Formula	Space group	Case	Functional	Calculated Eg [eV]
SrTiF5	C2/c	-	r²SCANh	2.36
CN5Zr6	P-3m1	in the unit cell of Ti6CN5	r2SCAN	0.00
PSnW2	P4mm	-	PBEsol+SOC	0.00
SSeV	P6_3mc	-	HSE06+D3(BJ)	0.00